DFT results

In₂GaTe₂Se (No. 164), under biaxial strain of +3% in the (11-20) plane
functional: HSE06 hybrid DFT
strain energy Es: 10.98 meV atom⁻¹
mean in-plane stress σ∥ (positive = tensile): 2.243 GPa

La3FeSb (P4mm)
functional: optB88-vdW
remark: without LO-TO splitting
maximum zone-center phonon frequency (no LO-TO splitting): 129 cm^-1